Simulation summary

[r²SCAN with HSE06 band edges] ordered Ga0.875Al0.125As [F-43m], Ir replacing Al, chemically ordered alloy (remark: a lower state may be missing): zero phonon line (electron capture at charge +1) = 0.80 eV
[r²SCAN with HSE06 band edges] rhombohedral LaAlO3 [R-3c], Rh replacing Al: zero phonon line (electron capture at charge +1) = 3.62 eV, relaxation energy (electron capture at charge +1) = 0.75 eV, mean phonon energy (electron capture at charge +1) = 75 meV, lower bound on the Huang Rhys factor (electron capture at charge +1) = 10.0, classical barrier to nonradiative capture (electron capture at charge +1) = 2.76 eV, emission width at 300 K (electron capture at charge +1) = 0.59 eV
[DD-RSH-CAM] ordered Ga0.125Al0.875N [Cm], Ir replacing Ga, chemically ordered alloy: zero phonon line (electron capture at charge +1) = 3.33 eV, relaxation energy (electron capture at charge +1) = 0.75 eV, mean phonon energy (electron capture at charge +1) = 90 meV, lower bound on the Huang Rhys factor (electron capture at charge +1) = 8.4, classical barrier to nonradiative capture (electron capture at charge +1) = 2.20 eV, emission peak if radiative (electron capture at charge +1) = 2.57 eV
[HSE06] ZrSiO4 [I4_1/amd], vanadium replacing Si (remark: this method missed its lab check on levels): zero phonon line (electron capture at charge +1) = 3.27 eV, relaxation energy (electron capture at charge +1) = 1.10 eV, mean phonon energy (electron capture at charge +1) = 98 meV, lower bound on the Huang Rhys factor (electron capture at charge +1) = 11.3, classical barrier to nonradiative capture (electron capture at charge +1) = 1.07 eV, emission peak if radiative (electron capture at charge +1) = 2.17 eV
[DD-RSH-CAM] ordered In0.25Al0.75P [P-43m], B in an interstitial position, chemically ordered alloy (remark: a lower state may be missing; a charge may not be stable; this method missed its lab check on levels): zero phonon line (hole capture at charge 0) = 1.82 eV, relaxation energy (hole capture at charge 0) = 0.15 eV, mean phonon energy (hole capture at charge 0) = 55 meV, lower bound on the Huang Rhys factor (hole capture at charge 0) = 2.7, classical barrier to nonradiative capture (hole capture at charge 0) = 4.81 eV, emission peak if radiative (hole capture at charge 0) = 1.67 eV
[DD-RSH-CAM] hafnon (HfSiO4), K replacing Hf: zero phonon line (electron capture at charge -2) = 6.17 eV, relaxation energy (electron capture at charge -2) = 1.60 eV, mean phonon energy (electron capture at charge -2) = 84 meV, lower bound on the Huang Rhys factor (electron capture at charge -2) = 19.0, classical barrier to nonradiative capture (electron capture at charge -2) = 3.28 eV, emission peak if radiative (electron capture at charge -2) = 4.58 eV
[r²SCAN+rVV10 with HSE06 band edges + a polaron self-interaction correction] MgZnSe2 [P-4m2], Li on Zn's site, an ordered alloy (remark: this method missed its lab check on levels): zero phonon line (electron capture at charge 0) = 2.41 eV, relaxation energy (electron capture at charge 0) = 0.57 eV, mean phonon energy (electron capture at charge 0) = 27 meV, lower bound on the Huang Rhys factor (electron capture at charge 0) = 21.4, classical barrier to nonradiative capture (electron capture at charge 0) = 1.47 eV, emission width at 300 K (electron capture at charge 0) = 0.42 eV
[DD-RSH-CAM] ordered Hf0.5Zr0.5O2 [P-1], Ce replacing Hf, chemically ordered alloy (remark: not checked against measurements): zero phonon line (hole capture at charge -1) = 4.39 eV, relaxation energy (hole capture at charge -1) = 1.14 eV, mean phonon energy (hole capture at charge -1) = 79 meV, lower bound on the Huang Rhys factor (hole capture at charge -1) = 14.5, classical barrier to nonradiative capture (hole capture at charge -1) = 2.31 eV, emission peak if radiative (hole capture at charge -1) = 3.25 eV
[DD-RSH-CAM] ordered Ga0.75Al0.25P [P-43m], Pb replacing Al, chemically ordered alloy (remark: this method missed its lab check on levels): zero phonon line (hole capture at charge 0) = 1.90 eV, relaxation energy (hole capture at charge 0) = 0.22 eV, mean phonon energy (hole capture at charge 0) = 37 meV, lower bound on the Huang Rhys factor (hole capture at charge 0) = 5.8, classical barrier to nonradiative capture (hole capture at charge 0) = 3.26 eV, emission peak if radiative (hole capture at charge 0) = 1.68 eV
[DD-RSH-CAM] ordered Mg0.125Zn0.875Se [F-43m], Bi replacing Zn, atomically ordered alloy, substitution at the 4b Wyckoff site, 4 neighbouring Se atoms, average site–Se distance 2.47 Å (remark: a lower state may be missing): zero phonon line (hole capture at charge 0) = 2.45 eV, relaxation energy (hole capture at charge 0) = 0.66 eV, mean phonon energy (hole capture at charge 0) = 15 meV, lower bound on the Huang Rhys factor (hole capture at charge 0) = 44.8, classical barrier to nonradiative capture (hole capture at charge 0) = 1.22 eV, emission peak if radiative (hole capture at charge 0) = 1.79 eV
[HSE06] cubic Sc2O3, Ru replacing Sc, at the 8a Wyckoff position with 6 O nearest neighbours, average distance 2.12 Å: zero phonon line (electron capture at charge +1) = 2.91 eV, relaxation energy (electron capture at charge +1) = 0.95 eV, mean phonon energy (electron capture at charge +1) = 78 meV, lower bound on the Huang Rhys factor (electron capture at charge +1) = 12.2, classical barrier to nonradiative capture (electron capture at charge +1) = 1.02 eV, emission peak if radiative (electron capture at charge +1) = 1.96 eV
[DD-RSH-CAM] GaAl3P4 [P-43m], Zn on Al's site, an ordered alloy (remark: not converged with the cell's size; this method missed its lab check on levels): zero phonon line (electron capture at charge 0) = 2.31 eV, relaxation energy (electron capture at charge 0) = 0.28 eV, mean phonon energy (electron capture at charge 0) = 35 meV, lower bound on the Huang Rhys factor (electron capture at charge 0) = 8.1, classical barrier to nonradiative capture (electron capture at charge 0) = 3.69 eV, emission peak if radiative (electron capture at charge 0) = 2.03 eV
[HSE06] cubic BN, Ca replacing B (remark: not converged with the cell's size; not checked against measurements): zero phonon line (electron capture at charge 0) = 4.36 eV, relaxation energy (electron capture at charge 0) = 0.66 eV, mean phonon energy (electron capture at charge 0) = 102 meV, lower bound on the Huang Rhys factor (electron capture at charge 0) = 6.5, classical barrier to nonradiative capture (electron capture at charge 0) = 5.16 eV, emission peak if radiative (electron capture at charge 0) = 3.70 eV
[HSE06] Al7BN8 [Cm], Au replacing B, chemically ordered alloy: zero phonon line (electron capture at charge -1) = 2.75 eV, relaxation energy (electron capture at charge -1) = 0.72 eV, mean phonon energy (electron capture at charge -1) = 75 meV, lower bound on the Huang Rhys factor (electron capture at charge -1) = 9.6, classical barrier to nonradiative capture (electron capture at charge -1) = 1.42 eV, emission peak if radiative (electron capture at charge -1) = 2.03 eV
[r²SCAN+rVV10 with HSE06 band edges] gamma-InSe [R3m], Co in an interstitial position (remark: a lower state may be missing): zero phonon line (hole capture at charge 0) = 0.87 eV, relaxation energy (hole capture at charge 0) = 0.59 eV
[r²SCAN+rVV10 with HSE06 band edges] ordered AlSb0.5As0.5 [P-4m2], Li replacing Al, chemically ordered alloy: zero phonon line (hole capture at charge -2) = 0.83 eV, relaxation energy (hole capture at charge -2) = 0.20 eV, classical barrier to nonradiative capture (hole capture at charge -2) = 0.51 eV